{"compound": "Ni2O8Pd3", "space_group": "C2/m, No. 12", "method": "r²SCAN+U", "3d orbital population per Ni atom (occupied states)": 8.2, "centre of gravity of the occupied Ni 3d states with respect to the top of the valence band [eV]": -3.27, "4d orbital population per Pd atom (occupied states)": 7.9, "centre of gravity of the occupied Pd 4d states with respect to the top of the valence band [eV]": -4.04, "2p orbital population per O atom (occupied states)": 4.9, "centre of gravity of the occupied O 2p states with respect to the top of the valence band [eV]": -3.63}
{"compound": "B2Ru5SiTi2", "space_group": "P4/mbm, No. 127", "method": "r2SCAN", "absorptive part of the interband relative permittivity at 3 eV": 26, "absorptive part of the interband relative permittivity at 5 eV": 10}
{"compound": "InIrO6Pd", "space_group": "P-31c, No. 163", "method": "HSE06", "max. abs. magnetic moment per Ir atom (within atomic spheres) [μ_B]": 0.88, "max. abs. magnetic moment per O atom (within atomic spheres) [μ_B]": 0.13}
{"compound": "Bi2O4PuTe", "space_group": "P4/mmm, No. 123", "method": "r2SCAN", "m(Pu) [μ_B]": 3.80}
{"compound": "CaLaPd10", "space_group": "Pmmm, No. 47", "method": "r2SCAN", "unscreened plasma energy of the conduction electrons [eV]": 4.23, "minimum Drude plasma frequency over polarization directions [eV]": 3.56, "lowest plasmon energy ħω_pl [eV]": 7.78, "plasmonic figure of merit −ε′/ε″ at 633 nm": 0.34, "absorptance averaged over the solar spectrum in the opaque limit [%]": 37, "fraction of daylight transmitted by a 10-nm-thick film [%]": 24}
{"compound": "Ge6N14Sr17", "space_group": "P-1, No. 2", "method": "r2SCAN", "mean Bader atomic volume of strontium [Å3]": 19.9, "mean Bader atomic volume of germanium [Å3]": 27.8, "mean Bader atomic volume of nitrogen [Å3]": 19.1}
{"compound": "Au3Ba5Ca", "space_group": "P2/m, No. 10", "method": "r2SCAN", "DOS at the Fermi level (SOC included) [per eV per atom]": 0.79}
{"compound": "BaMnS4Sn", "space_group": "Fdd2, No. 43", "method": "r²SCAN+rVV10", "E above hull [meV per atom]": 7, "E_coh [eV per atom]": 4.35, "mass density [g/cm^3]": 3.85, "formation energy E_f calculated with spin–orbit coupling (SOC) [eV per atom]": -1.286, "experiment": "density = 3.74 g/cm³ (orthorhombic, directly measured density)"}
{"compound": "C3Cu2S3", "space_group": "P-1, No. 2", "method": "r2SCAN", "elastic stiffness C11 [GPa]": 53.1, "elastic stiffness C12 [GPa]": 41.8, "elastic stiffness C13 [GPa]": 35.8, "elastic stiffness C22 [GPa]": 177, "elastic stiffness C23 [GPa]": 58.3, "elastic stiffness C33 [GPa]": 192}
{"compound": "Rb4LiPa3S8", "space_group": "R-3m", "method": "r²SCAN+rVV10", "⟨q_Bader⟩(Rb) [e]": 0.79, "⟨q_Bader⟩(Li) [e]": 0.92, "⟨q_Bader⟩(Pa) [e]": 2.15, "⟨q_Bader⟩(S) [e]": -1.32}
{"compound": "Ag2HgMnCl6", "space_group": "R3", "method": "r²SCAN+U+rVV10", "shortest Hg–Cl bond length [Å]": 2.46, "shortest Mn–Cl bond length [Å]": 2.46, "shortest Ag–Cl bond length [Å]": 2.52}
{"compound": "AgBr6SbTl", "space_group": "P-31c, No. 163", "method": "r²SCAN+rVV10", "thallium electric field gradient (V_zz) [×10²¹ V/m²]": -0.87, "asymmetry parameter η of the Tl EFG tensor": 0.00, "silver electric field gradient (V_zz) [×10²¹ V/m²]": 1.15, "asymmetry parameter η of the Ag EFG tensor": 0.00, "antimony electric field gradient (V_zz) [×10²¹ V/m²]": 1.17, "asymmetry parameter η of the Sb EFG tensor": 0.00}